Simulation summary

1. TcCrLiO4 in Cmc21: r2SCAN+U density ρ 5.20 g cm⁻³
2. GaNa2H5 in I-42d: r²SCAN density ρ 1.78 g cm⁻³, energy relative to the most stable decomposition products 29 meV/atom, E_coh per atom 2.25 eV per atom
3. AgO in P6222, no spin: r²SCAN density ρ 7.93 g cm⁻³, E_coh per atom 2.99 eV per atom, electronic DOS g(E_F) 0.46 per eV per atom [experimental value: AgO (P21/c): density = 7.44 g/cm³ (293 K)]
4. enargite-type Cu3PS4: r2SCAN+rVV10 density ρ 4.29 g cm⁻³, energy relative to the most stable decomposition products -83 meV/atom, E_coh per atom 3.91 eV per atom
5. CdKSb in P4/nmm: r²SCAN density ρ 4.70 g cm⁻³, E_coh per atom 2.02 eV per atom
6. RuMg7Gd2 in P4/mmm: r²SCAN density ρ 4.19 g cm⁻³, energy relative to the most stable decomposition products 23 meV/atom, E_coh per atom 2.73 eV per atom, electronic DOS g(E_F) 0.32 per eV per atom
7. GdFeC2 in Amm2: r²SCAN density ρ 7.76 g cm⁻³, E_coh per atom 6.21 eV per atom
8. ZrI2 in P-1: r2SCAN+D3 density ρ 5.83 g cm⁻³, energy relative to the most stable decomposition products 58 meV/atom
9. TiMnO4 in P2/c: r2SCAN+U density ρ 4.75 g cm⁻³, energy relative to the most stable decomposition products 28 meV/atom
10. ScU3Sb5 in P63/mcm: r2SCAN+rVV10 density ρ 9.73 g cm⁻³, energy relative to the most stable decomposition products -33 meV/atom, E_coh per atom 4.79 eV per atom, electronic DOS g(E_F) 0.59 per eV per atom
11. NH4N5S4O in C2/m: r2SCAN+D4 density ρ 2.09 g cm⁻³, energy relative to the most stable decomposition products 378 meV/atom
12. Nb2CAs MAX phase in P63/mmc: r²SCAN density ρ 7.88 g cm⁻³, energy relative to the most stable decomposition products -6 meV/atom, E_coh per atom 6.59 eV per atom, electronic DOS g(E_F) 0.33 per eV per atom [experimental value: density = 8.05 g/cm³]